First-principles data

* gas-phase reaction WF6 + NH3 → WF5(NH2) + HF: r2SCAN-D4//PBE0-D3(BJ) (remark: not checked against measurements) ΔrH(298 K) 52.4 kJ mol⁻¹
* gas-phase reaction PdCp(allyl) + HF → Pd(allyl)F + CpH: PBE0-D3(BJ) (remark: not checked against measurements) ΔrH(298 K) 106.3 kJ mol⁻¹, reaction entropy at 298 K and 1 bar 42 J/(mol K)
* exchange reaction SiCl(CH3)3(g) + AlH3(g) → SiHCl(CH3)2(g) + AlH2(CH3)(g): CCSD(T)//ωB97X-D3(BJ) (remark: not checked against measurements) reaction enthalpy ΔHr (298 K) 8.2 kJ mol⁻¹
* gas-phase abstraction Ru(EtCp)2 + OH → Ru(cyclo[C(CHCH3)CHCHCHCH])(EtCp) + H2O: r2SCAN-D4//ωB97X-D3(BJ) (remark: the same calculation in ωB97M-V missed its lab check on transition metals' reaction enthalpies) reaction enthalpy ΔHr (298 K) -126.9 kJ mol⁻¹
* gas-phase reaction CoCl2 + H2 → CoHCl + HCl: r2SCAN-D4//PBE0-D3(BJ) (remark: not checked against measurements) ΔrH(298 K) 162.2 kJ mol⁻¹
* gas-phase reaction RhF5 → RhF4 + F: RPBE//PBE0-D3(BJ) (remark: not checked against measurements) heat of reaction, ΔH, at 298 K 180.1 kJ mol⁻¹
* gas-phase reaction SiHCl3 + NH3 → SiCl3(NH2) + H2: ωB97M-V//PBE0-D3(BJ) ΔrH(298 K) -60.1 kJ mol⁻¹, ΔG (298 K, 1 bar) -55 kJ mol⁻¹, ΔG (500 K, 1 bar) -52 kJ mol⁻¹, ΔG (700 K, 1 bar) -51 kJ mol⁻¹
* gas-phase reaction Zn(C2H5)Br → ZnHBr + C2H4: PBE0-D3(BJ) (remark: not checked against measurements) heat of reaction, ΔH, at 298 K 121.0 kJ mol⁻¹, reaction entropy at 298 K and 1 bar 134 J/(mol K)